Within RPBE//rev-vdW-DF2, the bond scission of adsorbed SiCl2CH3 that gives SiClCH3* and Cl* on cobalt (0001) is found to have a transition-state energy relative to the adsorbed reactant of 0.08 eV.

The H_{i}–C_{Al} center in sapphire (Al2O3) (charge +1, spin 1/2, about C1 symmetry, nucleus: O with 1 C at 1.40 Å and 1 Al at 1.99 Å, 1.4 Å from the atom with the most spin) was studied in hybrid DFT (HSE06) (remark: this charge is never the stable one), where its ¹⁷O principal hyperfine coupling constant (smallest in magnitude) equals -3.96 MHz, its oxygen-17 hyperfine interaction tensor eigenvalue with the middle absolute value equals -6.47 MHz, its ¹⁷O principal hyperfine coupling constant (largest in magnitude) equals -43.5 MHz and its core-polarization contribution to the ¹⁷O isotropic hyperfine coupling constant equals 7.57 MHz.

Within DFT (r2SCAN), oxygen vacancy in amorphous Ga–Zn–O (Ga:Zn = 1:2) (averaged over samples, E_F at the CBM, relative to ½O2) (remark: a learned potential made the glass; not checked against measurements) is found to have a formation energy at the most stable site in charge state +2 of 2.80 eV and a formation energy at the most stable site in charge state 0 of 2.96 eV.

the bond scission of adsorbed CH3NH that gives CH3N* and H* on molybdenum (110) was studied in r2SCAN+rVV10//rev-vdW-DF2 (remark: the same calculation in rev-vdW-DF2 missed its lab check), where its transition-state energy relative to the adsorbed reactant equals 0.37 eV.

Within DFT (r2SCAN), an extra Al atom in hydrogenated amorphous silicon carbide (SiC:H) with 42% H (charge 0, mean over cells' lowest sites) (remark: not checked against measurements; the glass is a bond-switching model) is found to have a formation energy with μ_Al = E(bulk Al) of 1.30 eV and a solution energy relative to a free Al atom of -2.29 eV.

Within rev-vdW-DF2, a 6-layer stack of BN in Ab Bc Ab Bc Ab Bc stacking (sites lettered from the bottom, anions in capitals) (remark: not checked against measurements) is found to have a vdW gap d_vdW between layers 1 and 2 from the bottom (atomic plane to atomic plane) of 3.272 angstrom, a vdW gap d_vdW between layers 2 and 3 from the bottom (atomic plane to atomic plane) of 3.258 angstrom, a vdW gap d_vdW between layers 3 and 4 from the bottom (atomic plane to atomic plane) of 3.257 angstrom, a vdW gap d_vdW between layers 4 and 5 from the bottom (atomic plane to atomic plane) of 3.258 angstrom and a vdW gap d_vdW between layers 5 and 6 from the bottom (atomic plane to atomic plane) of 3.269 angstrom.

interstitial H in a stack of monoclinic HfO2(010) between Mo(110) electrodes with 5.6 more O per nm² (1.6 Å from the outermost atomic plane of the electrode at interface 1, 9.4×10¹³ cm⁻²) was studied in LAK (remark: one site in one model), where its electron transfer to the electrode from the defect (QTAIM/Bader), number of electrons equals -0.34 and its QTAIM atomic charge of H equals -0.54 e.

the reactant complex of the gas-phase ligand exchange MoO2Cl2 + Al(C2H5)3 → MoO2(C2H5)Cl + Al(C2H5)2Cl (singlet) was studied in ωB97X-D3(BJ), where its Mo–Cl distance (bond broken in the reaction) equals 2.22 angstrom, its Mayer bond order for the molybdenum–chlorine bond that undergoes cleavage in the reaction equals 1.06, its Al–C distance (bond broken in the reaction) equals 1.98 angstrom, its Mayer bond order for the aluminum–carbon bond that undergoes cleavage in the reaction equals 1.00, its molybdenum–carbon distance for the bond that the reaction forms equals 3.79 angstrom and its molybdenum-carbon bond order from Mayer analysis for the bond that the reaction forms equals 0.00.

Within LAK on r2SCAN geometries, an In atom (neighbours O at 2.10, 2.18, 2.32 and 2.35 Å; H at 2.04 Å; nearest metal Ga at 2.95 Å; 1.84 Å from the defect) at an O vacancy holding one H (charge 0; as H on metal; the missing O was bonded to 1 In, 1 Ga and 1 Zn; nearest metals Ga at 1.7 Å, In at 1.8 Å, Zn at 2.1 Å, Ga at 3.5 Å and Zn at 3.6 Å) in amorphous In-Ga-Zn-O (In:Ga:Zn = 1:4:1) (remark: not checked against measurements; a learned potential made the glass; it may ionize in a larger cell; the isotropic part lacks core polarization; this form is never the stable one in HSE06) is found to have an A_iso(¹¹⁵In) of 1593 MHz, a principal ¹¹⁵In hyperfine coupling constant of least magnitude of 1530 MHz, a principal ¹¹⁵In hyperfine coupling constant of intermediate magnitude of 1543 MHz and a principal value of A(¹¹⁵In) with the largest magnitude of 1706 MHz.

Within hybrid DFT (HSE06), substitutional W on one Se site with an adjacent Se vacancy on the opposite side of free-standing monolayer 2H-WSe2 (remark: such sites, shapes and spins missed their lab check) is found to have a μ_spin, net, at charge +2 of 0.0 μB, a μ_spin, net, at charge +1 of 1 μB, a μ_spin, net, at charge 0 of 0.0 μB and a μ_spin, net, at charge -1 of 1 μB.

one N atom replacing one O atom in a-Ga2O3 (in place of an O atom that had three Ga nearest neighbors at 1.82, 1.87 and 2.16 Å) was studied in HSE06 (relaxed in HSE06) (remark: a learned potential made the glass; not checked against measurements, and a related check on crystals missed; one site in one model), where its energy of reaction of ½N2 with the oxygen vacancy of charge 0 to give a filled site of charge -1 (Fermi level at the bottom of the conduction band, negative if energetically favourable) equals -0.86 eV and its energy of reaction of ½N2 with the oxygen vacancy of charge +2 to give a filled site of charge -1 (Fermi level at the bottom of the conduction band, negative if energetically favourable) equals -2.26 eV.

Within r2SCAN+rVV10, a surface Sn atom (bonded to F and 5 O; 1.9 Å below the surface's top heavy atom; one of 6 alike) of F-terminated rutile SnO2(110) (terminal F: 4.7 nm⁻², bridging F: 4.7 nm⁻²) is found to have a Sn–F bond length of 1.90 angstrom and a Sn–O bond length of 2.09 angstrom.

Within rev-vdW-DF2, PF3 adsorbed on the Ir(111) surface with 2.9 preadsorbed PF3 per nm² (simulation cell of 1.03 nm² in the surface plane) is found to have a shortest P–Ir bond length between adsorbate and surface of 2.15 angstrom and a F–P bond length in the adsorbate of 1.57 angstrom.

The reaction SiH2Cl2(g) → SiHCl2* + H* (dissociative adsorption) at neighbouring atoms of two dimers in one row (bare Si and bare Si) on clean Si(001)-2×1 (2.36 nm² cell) was studied in transition-state theory on HSE06-D3(BJ)//r2SCAN+rVV10 (remark: r2SCAN+rVV10 missed its lab check on barriers; the path was followed in a higher electronic state), where its common logarithm of the barrier-crossing frequency per free site, in s⁻¹, from the gas at 1 Torr and 400 °C equals 2.7, its common logarithm of the barrier-crossing frequency per free site, in s⁻¹, from the gas at 1 Torr and 600 °C equals 2.4, its common logarithm of the barrier-crossing frequency per free site, in s⁻¹, from the gas at 1 Torr and 800 °C equals 2.3, its common logarithm of the barrier-crossing frequency per free site, in s⁻¹, from the gas at 1 Torr and 1000 °C equals 2.3, its base-10 logarithm of the rate constant (s⁻¹) at 400 °C, with the adsorbed state as the initial state equals 9.7 and its base-10 logarithm of the rate constant (s⁻¹) at 600 °C, with the adsorbed state as the initial state equals 10.2.

wurtzite AlN co-doped with Zn (8.33% of cation sites) and Zr (8.33% of cation sites) ((0001) film, -2% epitaxial strain, one Al40Zn4Zr4N48 SQS supercell) was studied in r2SCAN+rVV10, where its ECN of N equals 3.9 and its mean bond length around N equals 1.895 angstrom.

Within DFT (r2SCAN), w-AlN with mutually compensating cation and nitrogen vacancies (2.08% and 2.08% of the respective sublattices) (Al47N47 supercell, cell shape and volume relaxed to zero stress) is found to have a static dielectric constant in the c-plane, strain-clamped of 7.83 and a clamped static relative permittivity along the c axis of 10.06.